Calculated properties

Zr$_{3}$SSe$_{5}$, ultrathin sheet / GGA-PBE / CBM depth below vacuum 5.12 eV
GeSb$_{2}$Te$_{4}$, ultrathin sheet / HSE (remark: doubtful) / CBM depth below vacuum 4.21 eV
HfZrS$_{4}$ (hafnium zirconium sulfide), ultrathin sheet, strained +2% along both in-plane axes / GGA-PBEsol / CBM depth below vacuum 5.21 eV
InGaSe$_{2}$ (indium gallium selenide), ultrathin sheet / LDA (remark: doubtful) / CBM depth below vacuum 4.35 eV
InYSe$_{2}$Cl$_{2}$, ultrathin sheet, lattice fixed to that of YInTe$_{2}$Cl$_{2}$ / GGA-PBE (remark: doubtful) / CBM depth below vacuum 4.32 eV
Mo3WS8, sheet, +3.2% biaxial strain in its plane / GGA-PBE / CBM depth below vacuum 4.67 eV
W$_{2}$Se$_{3}$Te, ultrathin sheet / LDA+SOC (remark: doubtful) / CBM depth below vacuum 4.13 eV
Ge$_{3}$S$_{2}$Se$_{4}$, ultrathin sheet / HSE (remark: doubtful) / CBM depth below vacuum 5.39 eV
SnSSe, sheet / GGA-PBE (remark: doubtful) / CBM depth below vacuum 5.10 eV
Sn$_{3}$GeSSe$_{7}$, ultrathin sheet / GGA-PBEsol (remark: doubtful) / CBM depth below vacuum 5.45 eV
Mo$_{3}$S$_{4}$Te$_{2}$, ultrathin sheet / GGA-PBE (remark: doubtful) / CBM depth below vacuum 3.33 eV
HfZrSe4, sheet / GGA-PBE / CBM depth below vacuum 5.19 eV
ZrSSe, sheet / RPBE / CBM depth below vacuum 5.04 eV
Sb2Se2Te, sheet / PBE+D3(BJ) (remark: doubtful) / CBM depth below vacuum 4.54 eV
MoSSe, sheet / r²SCAN (remark: doubtful) / CBM depth below vacuum 3.90 eV
GaTe, sheet, on the lattice of GaSe / r2SCAN+rVV10 / CBM depth below vacuum 3.55 eV
Sn2S3Se, sheet / rSCAN (remark: doubtful: the cells may differ in a second way, such as a distortion that only some of them made, so their differences needn't come from the stated change) / CBM depth below vacuum 5.47 eV
WMoSe$_{4}$ (tungsten molybdenum selenide), ultrathin sheet, strained +2% along both in-plane axes / HSE06@PBE / CBM depth below vacuum 3.74 eV
HgSnSeTe, ultrathin sheet / GGA-PBEsol (remark: doubtful) / CBM depth below vacuum 3.86 eV
GeTe, sheet / r²SCAN / CBM depth below vacuum 3.30 eV
WSSe, sheet, -2% biaxial strain in its plane / r2SCAN+SOC (remark: doubtful) / CBM depth below vacuum 3.38 eV
HfSnSe$_{4}$ (hafnium tin selenide), ultrathin sheet / HSE (remark: doubtful: the step to a band edge, which was taken from another method's bands, may not hold here) / CBM depth below vacuum 6.09 eV
BiSbTe$_{3}$, ultrathin sheet / GGA-PBEsol / CBM depth below vacuum 4.40 eV
Ga$_{2}$TeSe, ultrathin sheet, uniaxially strained by +2% along a shortest lattice vector, transverse dimensions unchanged / r²SCAN (remark: doubtful) / CBM depth below vacuum 4.39 eV
W$_{2}$S$_{3}$Se, ultrathin sheet / r²SCAN (remark: doubtful) / CBM depth below vacuum 3.45 eV
WSeTe, ultrathin sheet, strained -1.2% along both in-plane axes / GGA-PBEsol / CBM depth below vacuum 3.47 eV
HfSSe, sheet / HSE06@PBE / CBM depth below vacuum 4.64 eV
Ge$_{4}$NH$_{4}$Cl, ultrathin sheet / HSE06@PBE (remark: doubtful) / CBM depth below vacuum 2.98 eV
MoTe$_{2}$ (molybdenum telluride), ultrathin sheet / HSE / CBM depth below vacuum 3.51 eV
PtZrSSe$_{3}$, ultrathin sheet / GGA-PBEsol (remark: doubtful) / CBM depth below vacuum 4.90 eV
HfTiSe$_{4}$ (hafnium titanium selenide), ultrathin sheet, uniaxially strained by +4% along a shortest lattice vector / r²SCAN / CBM depth below vacuum 5.40 eV
Zr2S2SeTe, sheet / GGA-PBE / CBM depth below vacuum 4.96 eV